According to PBE+U, hafnium germanate (HfGeO4) (P-421m, No. 113) has a hole effective mass (harmonic mean over directions) of 1.891 m_0.
At the WC level, a sheet of CrSBr (+2.4% uniaxial strain in its plane, at right angles to a shortest lattice vector) shows a maximum local spin moment of 3.263 Bohr magnetons.
According to HSE06@PBE, magnesium indium aluminum oxide (Mg2InAl3O8) (Cm, No. 8) (at the lattice parameters of Cd2InAl3O8) has a theoretical band gap Eg of 4.1 eV.
According to GGA-PBEsol, gallium antimonide (GaSb) has a volume per atom of 29 Å3/atom.
At the GGA-PBEsol level, Ba8As4OH2 (I4/mmm) shows a Hill-averaged shear modulus GH of 20.13 GPa, a Young's modulus (Voigt–Reuss–Hill average) of 51.64 GPa, a second-order elastic constant C11 of 75.07 GPa, a second-order elastic constant C12 of 23.36 GPa and a second-order elastic constant C13 of 19.28 GPa.
According to WC, Cu2GeP2Cl2 (Fmm2, No. 42) has a density of states within about 0.2 eV of the Fermi energy of 0.368 states/eV per atom.
According to HSE06+D3(BJ), B3PSb2 (P3m1, No. 156) has a theoretical band gap Eg of 1.0 eV.
According to rev-vdW-DF2, La2PtAlSn2 (Imm2) (+0.8% biaxial strain in the (001) plane) has a theoretical band gap Eg of 0.0 eV.
At the AM05 level, intermetallic Mn2Fe2PdNi3 (Pmmm, No. 47) (uniaxial strain ε = +0.75% along [010]) shows a theoretical band gap Eg of 0.0 eV.
According to PET-OMAD-S (machine-learned potential), ZrTaCN (P3m1) (-1% biaxial strain in the (0001) plane) has an E_strain of 4.306 meV atom⁻¹ and a direction-averaged in-plane stress σip (positive for tension) of -6.139 GPa.
According to GGA-PBEsol, an isolated sheet of TiSTe has an average nearest-neighbor distance of 2.516 Å, a z_max − z_min of the atomic positions of 3.763 Å, a lattice parameter a of 3.420 Å, a b lattice parameter of 6.096 Å and an average distance from the Ti site to the atoms in its nearest-neighbour shell of 2.404 Å.
According to GGA-PBE, an isolated sheet of Hf4S3Te3Se2 (under an in-plane biaxial strain of +2%) has an E_strain of 6.745 meV atom⁻¹ and an average in-plane stress (tensile positive) of 1.230 N/m.
At the PET-MAD-S 1.6 (machine-learned potential) level, ordered Hf0.5Zr0.5N (P-6m2, No. 187) (uniaxial strain ε = +3.6% along [0001]) shows a lowest optical phonon frequency at Γ (imaginary shown as negative) of 147.2 cm-1.
According to GGA-PBEsol, Ta2Mo2Ge3Si5 (Amm2, No. 38) has an E_form of -0.4 eV atom⁻¹.
At the GGA-PBE level, lanthanum disilicate (La2Si2O7) (Fd-3m, No. 227) (uniaxial strain ε = -2.4% along [001]) shows a theoretical band gap Eg of 3.8 eV.
At the MACE-MPA-0 (machine-learned potential) level, ordered W0.5Mo0.5N (Cc, No. 9) ((001) plane strained biaxially by -2%) (remark: doubtful) shows an E_strain of 25.24 meV atom⁻¹ and a direction-averaged in-plane stress σip (positive for tension) of -21.51 GPa.